Calculated properties

[r2SCAN on HSE06 geometries] hexagonal BN, defect pair of Mg incorporated on the B sublattice and O incorporated on the N sublattice, at the measured lattice, charge +1, spin 1/2, about Cs symmetry, nucleus: N with 2 B at 1.42 to 1.43 Å and 1 Mg at 1.95 Å, with the most spin, mean of 2 alike: quadrupole coupling eQVzz/h of ¹⁴N = 1.89 MHz, net spin on the atom (in its Voronoi cell) = 0.392 electrons
[LAK on r2SCAN geometries] amorphous InGaZnO_x (In/Ga/Zn molar ratio 1/3/2), O atom (bonded to 1 In, 1 Ga and 1 Zn; 3.55 Å from the defect) at an O vacancy holding one H (charge -1; as H on metal; the missing O was bonded to 2 Ga and 2 Zn; nearest metals Ga at 1.8 Å, Zn at 2.2 Å, Ga at 2.4 Å, Zn at 3.3 Å and Ga at 3.6 Å) (remark: such values missed their lab check; a learned potential made the glass; metals trap two of the electrons, and in HSE06 such forms are almost never as stable as charge +1): quadrupole coupling C_Q of ¹⁷O = 6.11 MHz
[r2SCAN meta-GGA] ordered Hf0.5Zr0.5O2 in Pc, no. 7, N incorporated on the O sublattice, O site, CN = 2 Hf + 2 Zr, ⟨d⟩ = 2.19 Å, M = 1 μB (q = +6) and 0 μB (q = +5) (remark: it has rearranged away from the named sites; one charge is never the lowest (negative U); an unsure charge correction; one charge would lose its carrier to a band; a lower structure may be missing; such values missed their lab check): relaxation energy (charge +6, from the geometry of charge +5) = 0.41 eV, Huang Rhys factor (charge +6, from the geometry of charge +5) = 9.5, effective phonon energy (charge +6, along the +6/+5 configuration coordinate) = 21 meV, relaxation energy (charge +5, from the geometry of charge +6) = 0.99 eV, Huang Rhys factor (charge +5, from the geometry of charge +6) = 28, effective phonon energy (charge +5, along the +6/+5 configuration coordinate) = 28 meV
[LAK on r2SCAN geometries] amorphous Ga-Zn mixed oxide with a molar Ga-to-Zn ratio of 1:2, Zn atom (bonded to 4 O; 2.49 Å from the defect) at interstitial H (charge +1; as a hydroxyl; nearest metals Zn at 2.5 Å, Zn at 2.5 Å, Zn at 2.5 Å, Zn at 2.8 Å and Zn at 2.8 Å) (remark: such values missed their lab check; a learned potential made the glass): quadrupole coupling C_Q of ⁶⁷Zn = 18.5 MHz